Computed values

Formula & Space group & Case & Method & Remark & Energy of substitution [eV] \\
\hline
epsilon-FeSi & P213 & Rh substituting for Fe, 1 in 32 & r2SCAN+rVV10 & doubtful: it includes the strain energy of another functional's geometry & -1.33 \\
monoclinic CsSiTe₃ & Cc & Bi atom occupying a Si lattice site (Bi_Si) (site 1 of 2), 1 out of 8 & r2SCAN+rVV10 & doubtful: it includes the strain energy of another functional's geometry & 1.08 \\
tetragonal CoZr₂ & I4/mcm & Sc atom occupying a Zr lattice site (Sc_Zr), 1 out of 16 & r2SCAN+SOC & doubtful: it includes the strain energy of another functional's geometry & 0.07 \\
tetragonal Al₂AuZr & P4/mmm & Li atom occupying an Au lattice site (Li_Au), 1 out of 8 & HSE06 & - & 0.98 \\
trigonal S₆Se₄Sn₃Ti₂ & P3m1 & Bi atom occupying a Se lattice site (Bi_Se) (site 1 of 4), 1 out of 12 & HSE06+D3(BJ) & doubtful: it includes the strain energy of another functional's geometry & 1.84 \\
stannite Cu₂HgSnTe₄ & - & P atom occupying a Hg lattice site (P_Hg), 1 out of 4 & PBEsol & - & 1.83 \\
hexagonal Sc₅Si₃ & P6₃/mcm & Hf atom occupying a Sc lattice site (Hf_Sc) (8-fold site), 1 out of 30 & r²SCAN & - & 0.26 \\
Na2MoO4 & Fddd & Cr substituting for Mo, 1 in 4 & r2SCAN+rVV10 & - & 0.92 \\
monoclinic La₄RuZn₂ & C2/m & Co atom occupying a Ru lattice site (Co_Ru), 1 out of 4 & HSE06 & doubtful: it includes the strain energy of another functional's geometry & 1.64 \\
tetragonal digallium pentatelluride & I4/m & Sn atom occupying a Te lattice site (Sn_Te) (4-fold site), 1 out of 20 & r2SCAN+rVV10 & - & -0.17 \\
hexagonal Au₃Mg₅ & P6₃/mcm & Li atom occupying a Mg lattice site (Li_Mg) (8-fold site), 1 out of 20 & PET-MAD-S 1.6 (machine-learned potential) & - & -0.02 \\
monoclinic GaGeSnY₂ & P2₁/m & Cd atom occupying a Ga lattice site (Cd_Ga), 1 out of 6 & r2SCAN+SOC & doubtful: it includes the strain energy of another functional's geometry & 1.06 \\
tetragonal GeNiPd & P4/nmm & Bi atom occupying a Ni lattice site (Bi_Ni), 1 out of 8 & BEEF-vdW & doubtful: it includes the strain energy of another functional's geometry & 4.17 \\
orthorhombic AlCu₆Ti & Pmm2 & Si atom occupying an Al lattice site (Si_Al), 1 out of 4 & r²SCAN & doubtful: it includes the strain energy of another functional's geometry & 0.88 \\
trigonal NaO₈Rb₃W₂ & P-3m1 & Cl atom occupying an O lattice site (Cl_O) (2-fold site), 1 out of 24 & HSE06 & doubtful: it includes the strain energy of another functional's geometry & 2.86 \\
hexagonal niobium(III) nitride & P-62m & Ti atom occupying a Nb lattice site (Ti_Nb) (3-fold site), 1 out of 18 & r2SCAN+SOC & doubtful: it includes the strain energy of another functional's geometry & -0.92 \\
rhombohedral C₃NbTaW₂ & R3m & N atom occupying a C lattice site (N_C) (site 3 of 3), 1 out of 12 & HSE06 & - & -0.56 \\
triclinic C₃Hf₂Zr₂ & P-1 & N atom occupying a C lattice site (N_C) (next to 3 Hf and 3 Zr), 1 out of 12 & r²SCAN & - & -1.86 \\
triclinic Cu₂SSe₃SnZn & P1 & P atom occupying a S lattice site (P_S), 1 out of 4 & r²SCAN & - & 1.14 \\
rhombohedral Ag₃CuF₈ & R-3m & Au atom occupying a Cu lattice site (Au_Cu), 1 out of 4 & HSE06 & doubtful: it includes the strain energy of another functional's geometry & 2.79 \\
tetragonal Ge₂Hf₃ & P4/mbm & Ru atom occupying a Ge lattice site (Ru_Ge), 1 out of 12 & PET-OMat-S (machine-learned potential) & - & 1.24 \\
TaSi2 & P3212 & Sc substituting for Ta, 1 in 9 & r²SCAN & - & 0.19 \\
AgMnTiS4 & Imma & Cu substituting for Ag, 1 in 4 & SevenNet-l3i5 (machine-learned potential) & - & -0.45 \\
tetragonal Au₂In & I4/mmm & Pd atom occupying an Au lattice site (Pd_Au), 1 out of 18 & SevenNet-0 (machine-learned potential) & - & -0.57 \\